Computed values

Q: What does r2SCAN meta-GGA give for Nb₄VRu [P4/mmm]?
A: The DOS near EF (about ±0.2 eV) is 0.878 states/eV per atom, the direction-averaged Drude plasma frequency is 6.001 eV, the free-carrier plasma energy in the ab plane is 6.531 eV, the intraband plasma frequency ωp (E ∥ c) is 4.769 eV, the ρ0λ averaged over transport directions is 7.733 10⁻¹⁶ Ω m² and the resistivity–mean free path product in the basal plane is 6.424 10⁻¹⁶ Ω m².

Task: estimate the HSE06 hybrid DFT result for PdPt [C2/m].
Answer: calculated band gap 0.00 eV

Q: What does MACE-MPA-0 (machine-learned potential) give for LaYSbTe [R3m]?
A: The single-crystal elastic constant C44 is 44.86 GPa, the νH is 0.278, the longitudinal acoustic velocity (polycrystalline average) is 3.877 km s⁻¹, the vt (polycrystal) is 2.149 km s⁻¹ and the Debye characteristic temperature from elastic data is 224.2 K.

Q: What does vdW-DF3-opt2 give for IBrCl₂ [P1̄]?
A: The ΔEf is -0.46 eV/atom.